First-principles data

CaAl2PbSi (space group P3m1) was studied in PBEsol (remark: doubtful: it includes the strain energy of another functional's geometry), where its formation energy per atom equals -0.13 eV per atom.
ordered Al₀.₅In₀.₅P₀.₂₅As₀.₅Sb₀.₂₅ (space group Cmmm) was studied in LDA (remark: doubtful: it includes the strain energy of another functional's geometry), where its formation energy per atom equals -0.06 eV per atom.
the Ru-Rh compound Ru₂Rh (space group C2/c) was studied in PBE (remark: doubtful: it includes the strain energy of another functional's geometry), where its formation energy per atom equals 0.05 eV per atom.
Within PBE, ordered Ta₀.₅Nb₁.₅O₅ (space group Pm) is found to have a formation energy per atom of -2.70 eV per atom.